DFT results

At the r²SCAN level, a Ga atom (bonded to 5 O; 3.95 Å from the defect) at an O vacancy (charge +2; the missing O was bonded to 2 In, 1 Ga and 1 Zn; nearest metals Zn at 1.8 Å, Ga at 2.5 Å, In at 2.6 Å, In at 2.7 Å and Zn at 3.5 Å) in a-InGaZnO (In:Ga:Zn = 4:2:3) (remark: such values missed their lab check; a learned potential made the glass; the structure isn't a minimum in HSE06) shows a ⁷¹Ga quadrupolar coupling constant C_Q of 17.1 MHz and an electric-field-gradient (EFG) asymmetry η of 0.83.
At the r²SCAN level, a Ga atom (bonded to 4 O; 3.01 Å from the defect) at an O vacancy holding two H (charge 0; as two H on metals; the missing O was bonded to 2 Ga and 1 Zn; nearest metals Ga at 1.8 Å, Zn at 1.9 Å, Ga at 2.2 Å, Zn at 3.2 Å and Ga at 3.2 Å) in amorphous Ga-Zn-O with Ga:Zn = 1:1 (remark: such values missed their lab check; a learned potential made the glass) shows a ⁷¹Ga quadrupolar coupling constant C_Q of 15.0 MHz and an electric-field-gradient (EFG) asymmetry η of 0.88.
According to LAK on r2SCAN geometries, a Ga atom (bonded to 5 O; to 6 O without the defect; 2.35 Å from the defect) at interstitial H (charge -1; as a hydroxyl; nearest metals Zn at 2.2 Å, Zn at 2.3 Å, Ga at 2.4 Å, In at 2.7 Å and In at 3.0 Å) in amorphous InGaZnO4 (remark: such values missed their lab check; a learned potential made the glass; it may ionize in a larger cell; metals trap two of the electrons, and in HSE06 such forms are almost never as stable as charge +1; includes a lasting rearrangement of the glass; the sign means little, as η is near 1) has a ⁷¹Ga quadrupolar coupling constant C_Q of 15.3 MHz.
At the r²SCAN level, a Ga atom (bonded to 4 O; 3.38 Å from the defect) at interstitial H (charge -1; as H on metal; nearest metals Ga at 1.6 Å, Zn at 2.5 Å, Ga at 2.7 Å, In at 2.9 Å and In at 3.3 Å) in a-InGaZnO (In:Ga:Zn = 1:4:1) (remark: such values missed their lab check; a learned potential made the glass; usually not the lowest form at this charge) shows a ⁷¹Ga quadrupolar coupling constant C_Q of 20.3 MHz and an electric-field-gradient (EFG) asymmetry η of 0.10.
At the LAK on r2SCAN geometries level, a Ga atom (bonded to 4 O; 4.00 Å from the defect) at an O vacancy holding two H (charge 0; as two H on metals; the missing O was bonded to 4 Ga; nearest metals Ga at 1.6 Å, Ga at 2.1 Å, Ga at 2.3 Å, Ga at 2.3 Å and Ga at 3.2 Å) in amorphous In-Ga-O with In:Ga = 1:2 (remark: such values missed their lab check; a learned potential made the glass; the sign means little, as η is near 1) shows a ⁷¹Ga quadrupolar coupling constant C_Q of -14.4 MHz.
According to r²SCAN, a Ga atom (bonded to 4 O; 3.73 Å from the defect) at interstitial H (charge -1; as H on metal; nearest metals Ga at 1.6 Å, In at 1.8 Å, Ga at 3.3 Å, In at 3.3 Å and In at 3.5 Å) in amorphous In-Ga-O with In:Ga = 1:1 (remark: such values missed their lab check; a learned potential made the glass; usually not the lowest form at this charge; includes a lasting rearrangement of the glass) has a ⁷¹Ga quadrupolar coupling constant C_Q of -13.5 MHz and an electric-field-gradient (EFG) asymmetry η of 0.36.
At the LAK on r2SCAN geometries level, a Ga atom (bonded to 4 O; 3.45 Å from the defect) at interstitial H (charge -1; as a hydroxyl; nearest metals Zn at 2.5 Å, Zn at 2.6 Å, Ga at 2.9 Å, In at 3.4 Å and Ga at 3.5 Å) in a-InGaZnO (In:Ga:Zn = 1:1:2) (remark: such values missed their lab check; a learned potential made the glass; metals trap two of the electrons, and in HSE06 such forms are almost never as stable as charge +1) shows a ⁷¹Ga quadrupolar coupling constant C_Q of 9.5 MHz.
At the r²SCAN level, a Ga atom (bonded to 5 O; to 4 O without the defect; 2.46 Å from the defect) at an O vacancy holding two H (charge +2; as one H on metal and a hydroxyl; the missing O was bonded to 1 In and 3 Zn; nearest metals In at 2.0 Å, Zn at 2.1 Å, Zn at 2.3 Å, Zn at 2.8 Å and Zn at 3.1 Å) in a-InGaZnO (In:Ga:Zn = 3:1:1) (remark: such values missed their lab check; a learned potential made the glass) shows a ⁷¹Ga quadrupolar coupling constant C_Q of -14.2 MHz and an electric-field-gradient (EFG) asymmetry η of 0.39.